unsupported 6-cation-layer slab model of the brookite TiO2 (001) surface, indices referred to a 9.2 × 5.4 × 5.1 Å cell, 2 O adsorbed as peroxide per 50 Å² surface cell on each side
functional: r²SCAN on r²SCAN+rVV10 geometries
remark: not checked against measurements
specific surface energy (mean of both faces, relative to the crystal and free O2 at 0 K): 1.49 J m⁻²
energy to add oxygen from O2 to the adsorbate-free film as peroxide, per added atom (negative if downhill): 0.531 eV
vacuum-level difference ΔE_vac between the two sides (absolute value): 0.08 eV

β-Si3N4 (0001) surface with NH2 and NH densities of 6.0 and 6.0 nm⁻², respectively, reaction N-HfCl3* + NH3 → N-HfCl2(NH2)* + HCl (co-reactant's ligand exchange; following N-H* + HfCl4 → N-HfCl3* + HCl; the grafted Hf is bonded to one N and three NH2 of the surface), 1.50 nm² surface cell
functional: HSE06-D3(BJ)//r²SCAN+rVV10
remark: not checked against measurements
pre-reaction adsorption energy, negative when bound: -0.55 eV
overall reaction energy, from separated reactants to separated products: 1.24 eV
E_rxn with the gaseous product still adsorbed, relative to the separated reactants: 0.68 eV
product desorption energy: 0.56 eV

gaseous WF4, name: tungsten tetrafluoride
functional: B2GP-PLYP-D3(BJ)//ωB97X-D3(BJ)
S–T gap E_triplet − E_singlet (without ZPVE): 0.58 eV

•Ga≡As3 defect near the HfO2/GaAs(110) interface, 1.0 Å into the GaAs from interface 1, the upper (110) face of GaAs against HfO2, total charge 0, reaction: Ga• + H2 → Ga-H + H
functional: LC-ωPBE
remark: one path at one site in one model; the H2 is bound to the site; the released atom ends up bonded, not free; an end point may not be fully relaxed; not checked against measurements
ETS − EIS: 0.74 eV